compound	space group	system	theory	remark	result
cubic trinickel silicide	Pm-3m	Y(Ni) center	r2SCAN meta-GGA	-	Y Bader charge 1.43 e; local magnetic moment on Y 0 μ_B; defect relaxation volume 18.3 Å³; minimum Y-Ni distance 2.58 Å; minimum Y-Si distance 2.73 Å
amorphous Ta50Si20N30 with one added Y atom	-	initial guess: largest voids, structure relaxed, mean across sites	r2SCAN meta-GGA	a learned potential made the glass	Bader charge of Y at the transition state of the easiest hop 1.64 e; Bader volume of Y at the saddle point of the lowest-barrier hop 13.7 Å³; magnetic moment on Y at the transition state for the lowest-energy-barrier hop 0 μ_B; Y nearest-neighbor distance in the transition state of the easiest hop 2.25 Å
amorphous TiO2 with one added Y atom	-	charge state +3, averaged over cells	r2SCAN meta-GGA	a learned potential made the glass	Bader charge of Y at the highest-energy point of the migration path 2.25 e; net spin moment at the transition state of migration 0.0 μ_B; shortest interatomic distance to Y at the migration transition state 2.15 Å; transition-state strain energy of the glass matrix for migration 5.08 eV
cubic yttrium sesquioxide	-	(O(i)–Zr(Y)) defect complex, charge +1, on the Y site with 6 O at 2.25 to 2.33 Å, atom: Y with 7 O at 2.24 to 2.50 Å, 2.4 Å from the defect	r2SCAN meta-GGA	-	ground-state Bader charge of Y 2.22 e; Y Bader charge variation ΔQ with respect to the perfect lattice 0.02 e